crystal & system & functional & remark & gallium-71 quadrupolar coupling C_Q [MHz] \\
\hline
amorphous InGaZnO4 (cooled at 270 K/ps) & Ga atom (bonded to 4 O at 1.78 to 1.87 Å), defect-free, quenched sample 7 & r2SCAN with semicore states & such values missed their lab check; a learned potential made the glass & 18.6 \\